When a sheet of In2SeS (space group P-3m1) (2 layers) is calculated with DFT (LDA), the electron band mass is 0.16 m0.

When the (11-20) surface plane of tantalum niobium nitride TaNbN2 (space group P-6m2) (4.4 Å thick film) is calculated with DFT (LDA), the density of states within about 0.2 eV of the Fermi energy is 0.836 states/eV per atom.

We ran HSE06@PBE on a freestanding sheet of WSeTe (space group Pnnm) (2 ML) and found that its calculated direct gap Eg,dir is 1.607 eV.

When a neutral H interstitial defect (H(i)) in CrB-type nickel monoboride (supercell size: 24 atoms) is calculated with DFT-PBE, the density of states within about 0.4 eV of the Fermi energy is 0.338 states/eV per atom.

We ran DFT-PBEsol on the (110) surface of PdAu (space group P4/nmm) (8.1 Å film) and found that its density of states within about 0.2 eV of the Fermi energy is 1.032 states/eV per atom.

We ran PET-MAD-S 1.6 (machine-learned potential) on berndtite (tin(IV) sulfide) (space group P-3m1) (remark: doubtful: it includes the strain energy of another functional's geometry) and found that its enthalpy of formation is -0.5 eV/atom. Measurements on it find a formation enthalpy of -153.6 kJ/mol (hexagonal, 298.15 K).

We ran PBE+D3(BJ) on a sheet of Sb2Te3 (space group R-3m) (1 layer) and found that its electron affinity is 4.1 eV.

When a freestanding sheet of pyrochroite H2MnO2 (1L) is calculated with DFT (LDA) (remark: not the ground state), the work function Φ is 2.0 eV.